Simulation summary

Formula  Space group  Method  Remark  B/G ratio  Longitudinal sound velocity [km s⁻¹]  v_t [km s⁻¹]  Average sound velocity [km s⁻¹]  Debye temperature θ_D [K]  κ_ph,min [W/(m K)]  experiment
C20H6F10N2  P-1, no. 2  r2SCAN+rVV10  -  2.43  3.58  1.85  2.07  282  0.85  -
Y6PTe3Se2  C2/m  r2SCAN+rVV10  metallic, and in good metals electrons carry most of the heat  1.79  4.71  2.66  2.96  297  0.63  -
IrPtZnGa  Pmmm, no. 47  DFT (r2SCAN)  metallic, and in good metals electrons carry most of the heat  2.94  4.54  2.20  2.47  305  0.86  -
FeSn2  Fddd, no. 70  DFT (r2SCAN)  metallic, and in good metals electrons carry most of the heat  2.10  3.92  2.11  2.36  260  0.62  -
Ca3Zn8In  R3m, no. 160  DFT (r2SCAN)  metallic, and in good metals electrons carry most of the heat  2.92  3.83  1.86  2.09  233  0.59  -
orthoferrite TmFeO3  -  r2SCAN+U  -  2.14  6.27  3.36  3.76  503  1.5  longitudinal speed of sound = 6.2 km/s (from domain-wall velocity anomaly), transverse speed of sound = 3450 m/s, or 3.45 km/s (from domain-wall velocity plateau)
BaBiAsO6  P312, no. 149  DFT (r2SCAN)  -  2.36  4.91  2.55  2.86  341  0.90  -
ordered Ba0.3Ca0.7  C2/m, no. 12  DFT (r2SCAN)  metallic, and in good metals electrons carry most of the heat  1.80  3.17  1.79  1.99  162  0.28  -